Ba₂GeSb₄S₁₀ (space group P4₂/mbc, no. 135) by Pollmann-Büttner model on r²SCAN+rVV10, with the ions' screening -> phonon-screened direct-exciton binding energy Eb 0.0225 eV, direct exciton radius including ionic screening 16.7 Å